Ac1 Ge2 Ru2 (I4/mmm) by r²SCAN → volumetric mass density 9.64 g/cm^3, formation energy with respect to competing phases -177 meV atom⁻¹, energy of cohesion 5.48 eV/atom, density of states at the Fermi energy 0.33 per eV per atom